compound	case	method	remark	specific resistance added to the clean boundary's [fΩ m²]	specific resistance [fΩ m²]	mean electron reflection probability [%]	Landauer conductance per area [×10¹⁵ S/m²]
F at the [1-10]-tilt Σ3 (111) symmetric grain boundary in bcc W	interstitial solute, N/A = 1.44 nm⁻²	LAK + Landauer transport	the same calculation in r2SCAN missed its lab check on pure metals' clean boundaries; may not be converged	-0.13	1.54	53.2	0.3450
Ag at the Σ13(431)[-111] symmetric tilt GB in bcc Mo	occupying Mo lattice sites, 3.95 solutes per nm²	LAK + Landauer transport	the same calculation in r2SCAN missed its lab check on pure metals' clean boundaries; may not be converged	0.111	0.973	52.5	0.5397
C-doped Σ3 (112)[1-10] symmetric tilt grain boundary of fcc Ir	interstitial solute, N/A = 5.52 nm⁻²	r2SCAN + Landauer transport	this method missed its lab check on pure metals' clean boundaries; the solute changed the boundary's structure; may not be converged	0.034	0.609	54.9	0.9024
Mo substituting for Al at the Σ3 (112)[1-10] symmetric tilt grain boundary in L12 Al3Sc	0.61 solute atoms per nm²	r2SCAN + Landauer transport	this method missed its lab check on pure metals' clean boundaries; may not be converged	-0.030	1.74	49.5	0.2839
Cu substituting for Al at the Σ5 (310)[001] symmetric tilt grain boundary in θ-CuAl2	2.2 solute atoms per nm²	r2SCAN + Landauer transport	this method missed its lab check on pure metals' clean boundaries; may include another fault beside the boundary; may not be converged	0.062	0.564	34.3	0.6076